With DFT (r2SCAN), we obtain for La2V2Ge3 [Ima2, no. 46] a heat of formation of -0.5 eV/atom.

With DFT-PBEsol, we obtain for Ta4Re3C4 [I4/mmm, no. 139] a mass density of 16.71 g/cm3, an energy relative to competing phases of 66 meV atom⁻¹ and a total DOS at the Fermi energy of 0.35 per eV per atom.

With DFT (r2SCAN), we obtain for Mn2FeIr [P4/mmm, no. 123] a net magnetization after relaxing the spin orientations of 0.30 T and a ΔE = E(FM) − E(lowest order, noncollinear included) of 250 meV per magnetic atom.

With r2SCAN+rVV10, we obtain for GeBPO5 [C2/c, no. 15] a mass density of 3.44 g/cm3, an energy relative to competing phases of 33 meV atom⁻¹ and a cohesive energy E_c of 5.73 eV/atom.

With DFT (r2SCAN), we obtain for BaB2 [P6_3/mmc, no. 194] a net spin moment of 0.0 μB/atom.

Calculations on tetragonal β-Bi2O3 with DFT (r2SCAN) yield a heat of formation of -1.3 eV/atom. In the lab, Bi2O3 (P21/c) shows a formation enthalpy of -573.9 kJ/mol.

Calculations on Ni4Pt3 [R-3m, no. 166] (double counting: fixed, bands: pbesol, kelvin: 600) with PBEsol+DMFT at 600 K with a fixed double counting yield a relative DMFT spectral weight of the magnetic ions at the poorer gap edge (taken as 0 for no gap or a gap set by a wide band) of 0.00 %.

With G0W0@r2SCAN (with r2SCAN's spin-orbit coupling added), we obtain for ZnSc2S4 [Imma, no. 74] a minimum vertical band gap from one-shot GW with spin-orbit coupling of 1.91 eV and a calculated G0W0+SOC direct–fundamental gap difference of 0.00 eV.